| compound | space group | system | method | remark | defect formation enthalpy ΔHf [eV] |
|---|---|---|---|---|---|
| magnesium tin telluride (MgSn₄Te₅) | #12 | neutral tellurium vacancy defect (site 2 of 3), vs. pure elements, 30 atoms/cell | r2SCAN+rVV10+SOC | doubtful: it includes the strain energy of another functional's geometry | 2.2 |
| infinite-layer BaCuO₂ | - | neutral oxygen vacancy defect, vs. pure elements, 32 atoms/cell | r2SCAN+D4 | - | 2.3 |
| V-Co-Al compound VCo₄Al₅ | #123 | neutral vanadium vacancy defect, vs. pure elements, 40 atoms/cell | PBEsol | - | 1.5 |
| ordered Sn₀.₀₆₂₅Ge₀.₁₂₅Si₀.₈₁₂₅ | #8 | neutral silicon vacancy defect (site 6 of 9), vs. pure elements, 32 atoms/cell | N12 | doubtful: it includes the strain energy of another functional's geometry | 1.9 |
| copper bismuth hafnium sulfide (CuBiHfS₄) | #74 | neutral hafnium antisite on the bismuth site, vs. pure elements, 28 atoms/cell | PBEsol | - | -3.4 |
| cesium sodium lead fluoride (CsNaPbF₆) | #149 | neutral hydrogen interstitial defect, vs. pure elements, 27 atoms/cell | SevenNet-0+D3(BJ) (machine-learned potential) | - | -0.7 |
| hafnium selenide (HfSe₃) | - | neutral hafnium vacancy defect in a sheet, 32-atom cell, Hf-rich growth conditions | HSE06 | doubtful: it includes the strain energy of another functional's geometry | 7.8 |
| Ir-Rh-Ni-Al compound IrRh₂NiAl₄ | #166 | neutral iridium vacancy defect, vs. pure elements, 32 atoms/cell | PBEsol | - | 1.6 |
| strontium ruthenium rhodium germanide (Sr₂RuRhGe₂) | #115 | neutral rhodium antisite on the germanium site, vs. pure elements, 24 atoms/cell | r2SCAN+D3(BJ)-ATM | - | 2.3 |
| strontium platinum palladium silicide (Sr₂PtPd₃Si₄) | #21 | neutral nitrogen interstitial defect, vs. pure elements, 30 atoms/cell | r2SCAN+D3(BJ)+SOC | doubtful: it includes the strain energy of another functional's geometry | -0.2 |
| Hf5CuZn4 | P4/mmm | neutral Hf vacancy (site 1 of 3), 40-atom cell, from the pure elements | PBEsol | - | 1.9 |
| Cr-Rh compound CrRh₇ | #225 | neutral chromium vacancy defect, 32-atom cell, Rh-rich growth conditions | PBEsol | doubtful | 1.4 |
| cadmium iodide (CdI₃) | #5 | neutral cadmium vacancy defect, 32-atom cell, Cd-rich growth conditions | HSE06 | doubtful: it includes the strain energy of another functional's geometry | 3.4 |
| Sn₃Ge₃Si | #1 | neutral germanium antisite on the tin site (site 1 of 6), vs. pure elements, 42 atoms/cell | r²SCAN | - | 0.0 |
| scandium gallium aluminum nitride (Sc₂GaAl₂N₅) | #44 | neutral interstitial nitrogen, vs. pure elements, 50 atoms/cell | HSE06 | doubtful: it includes the strain energy of another functional's geometry | 2.2 |
| InGa6AlN8 | P3m1 | neutral N vacancy (site 3 of 8), 48-atom cell, from the pure elements | MACE-MPA-0 (machine-learned potential) | - | 3.3 |
| ordered BaMg₁.₅Zn₀.₅ | #166 | neutral barium vacancy defect, vs. pure elements, 24 atoms/cell | HSE06 | doubtful: it includes the strain energy of another functional's geometry | 1.1 |
| V-Pd compound V₃Pd₂ | #139 | neutral palladium vacancy defect, 25-atom cell, V-rich growth conditions | rev-vdW-DF2 | doubtful: it includes the strain energy of another functional's geometry | 1.5 |
| Mo₃VS₄Te₄ | #44 | neutral sulfur vacancy defect (next to 3 Mo), vs. pure elements, 24 atoms/cell | PET-OMat-S (machine-learned potential) | doubtful: it includes the strain energy of another functional's geometry | 3.5 |
| ScGa3Al3N7 | Cm | neutral H interstitial, 42-atom cell, from the pure elements | r²SCAN | - | 2.5 |
| Ca-Mg-Y compound CaMg₆Y | #123 | neutral yttrium antisite on the calcium site, vs. pure elements, 32 atoms/cell | PET-OMAD-S (machine-learned potential) | - | -0.2 |
| Gd2Ir2O7 | Fd-3m | neutral O interstitial, 44-atom cell, from the pure elements | HSE06 | doubtful: it includes the strain energy of another functional's geometry | 2.3 |
| KCdBiCl6 | P312 | neutral Cl vacancy, 27-atom cell, from the pure elements | mBEEF | doubtful: it includes the strain energy of another functional's geometry | 3.0 |
| ordered In₀.₆₂₅Ga₀.₃₇₅As | #6 | neutral gallium antisite on the indium site (site 2 of 5), vs. pure elements, 32 atoms/cell | r²SCAN | - | -0.1 |
| Y₄BiAs₂Se | #10 | neutral yttrium antisite on the bismuth site, vs. pure elements, 32 atoms/cell | HSE06 | doubtful: it includes the strain energy of another functional's geometry | 6.5 |
| Pb₃SeTe₂ | #2 | neutral lead vacancy defect (next to 3 Se and 3 Te), vs. pure elements, 24 atoms/cell | PBEsol | - | 2.0 |
| ordered ZrSe₁.₅Te₀.₅ | - | neutral selenium vacancy defect (site 3 of 3) in a sheet, vs. pure elements, 24 atoms/cell | r²SCAN | - | 3.1 |
| hafnium tantalum niobium carbide (Hf₂TaNbC₄) | #139 | neutral hafnium vacancy defect, vs. pure elements, 32 atoms/cell | PBEsol | - | 7.2 |
| Hf₃ZrS₂Se₆ | #8 | neutral selenium vacancy defect (site 2 of 4), vs. pure elements, 36 atoms/cell | PET-OMat-S+D3(BJ) (machine-learned potential) | - | 2.9 |
| Mg-Y-Ag compound MgY₂Ag | #225 | neutral interstitial silver, vs. pure elements, 32 atoms/cell | HSE06 | doubtful: it includes the strain energy of another functional's geometry | 1.1 |
| magnesium lead selenide (MgPb₂Se₃) | #164 | neutral magnesium vacancy defect, vs. pure elements, 48 atoms/cell | LDA | doubtful: it includes the strain energy of another functional's geometry | 3.6 |
| V-Mo-Ir compound VMoIr₆ | #187 | neutral oxygen interstitial defect, vs. pure elements, 24 atoms/cell | PBEsol | - | 1.8 |